Sn<sub>2</sub>Au<sub>2</sub>Ca<sub>3</sub> (C2/m), 197Au nuclear gamma resonance (NGR) spectrum | DFT-r2SCAN | quadrupole splitting (QS) at the Au site: 4.78 mm/s | EFG tensor eigenvalue V<sub>zz</sub> for Au: 43.8 ×10²¹ V/m² | quadrupole asymmetry parameter for gold: 0.43
TiEuRbO<sub>4</sub> (P4/nmm) | DFT-r2SCAN | enthalpy of formation: -2.98 eV per atom
Ca2VO4Cl (Pbcm), Mo on V's site, in the growth that favours it most | r2SCAN with HSE06 band edges (remark: further charges may be stable) | E<sub>f</sub>(q = +1, E<sub>F</sub> = E<sub>VBM</sub>): -2.84 eV | E<sub>f</sub>(q = 0, E<sub>F</sub> = E<sub>VBM</sub>): 0.75 eV
Al (001) deposited on Mg-terminated aluminium diboride-structured MgB<sub>2</sub> (0001) | r2SCAN+rVV10 | Young contact angle θ<sub>Y</sub>: 47 deg
Al<sub>2</sub>NiFe (P4/mmm) | DFT-r2SCAN | CIELAB b* (+ yellow, − blue): 8 | CIELAB chroma C*: 8
Li<sub>2</sub>Mg<sub>2</sub>S<sub>3</sub>O<sub>12</sub> (Pbcn), copper on the magnesium site, optimal growth conditions for forming the defect | r2SCAN with HSE06 band edges | defect formation enthalpy with the Fermi energy at midgap: 0.51 eV
Al<sub>5</sub>P<sub>3</sub>S<sub>3</sub> (Pmm2) | DFT-r2SCAN (remark: signs depend on the cell's orientation) | ionic contribution to the electro-optic coefficient r<sub>51</sub>: 0.14 pm/V | ionic contribution to the electro-optic coefficient r<sub>13</sub>: 0.42 pm/V
eldfellite-type NaVS<sub>2</sub>O<sub>8</sub>, at a temperature of 300 K | r2SCAN+U | lattice contribution to the thermal conductivity along a within one grain of size 100 nm: 1.9 W/(m·K) | lattice thermal conductivity κ<sub>L</sub> of an individual 100 nm crystallite along the b axis: 3.4 W/(m·K) | κ<sub>L</sub> ∥ c (within one 100 nm grain): 1.1 W/(m·K)
film of LaH<sub>2</sub> on 4H-SiC (0001) | r2SCAN with HSE06 band edges (remark: this method failed its lab check) | electron Schottky barrier: 0.83 eV | hole Schottky barrier: 2.31 eV
BiCs<sub>2</sub>F<sub>6</sub> (Fm-3m) | DFT-r2SCAN | electron effective mass for density of states calculations: 5.0 m_0 | effective density of states for electrons at T = 300 K: 2.8e+20 cm⁻³ | m<sub>h</sub>: 9.8 m_0 | density-of-states mass m<sub>d</sub>* for holes: 8.4 m_0 | effective density of states for holes at T = 300 K: 6.1e+20 cm⁻³
Zr2NiPt (Amm2) | DFT-r2SCAN | EFG tensor eigenvalue V<sub>zz</sub> for Pt: 32.0 ×10²¹ V/m² | quadrupole asymmetry parameter for platinum: 0.28
Ca3AuGa3Ge2 (P-62m), 197Au Mössbauer spectrum | DFT-r2SCAN | quadrupole splitting (QS) at the Au site: -0.26 mm/s | EFG tensor eigenvalue V<sub>zz</sub> for Au: -2.50 ×10²¹ V/m² | quadrupole asymmetry parameter for gold: 0.00
FeNi4Ga (C2/m) | r2SCAN + spin-orbit coupling | magnetic anisotropy energy density: 0.0066 MJ/m³ | E<sub>MCA</sub>: 0.0009 meV per magnetic atom
AuRh<sub>2</sub>Sc<sub>2</sub> (P4/mbm) | DFT-r2SCAN | EFG tensor eigenvalue V<sub>zz</sub> for Au: 31.8 ×10²¹ V/m² | quadrupole asymmetry parameter for gold: 0.00 | modulus of the gold nuclear quadrupole coupling e²Qq/h: 420 MHz | frequency of the uppermost Au NQR line: 210 MHz
Pt<sub>9</sub>FeV<sub>2</sub> (P4/mmm) | r2SCAN + spin-orbit coupling | magnetic anisotropy energy density: 5.07 MJ/m³ | E<sub>MCA</sub>: 1.9 meV per magnetic atom
AuBa (Cmcm) | DFT-r2SCAN | modulus of the gold nuclear quadrupole coupling e²Qq/h: 125 MHz | frequency of the uppermost Au NQR line: 66.4 MHz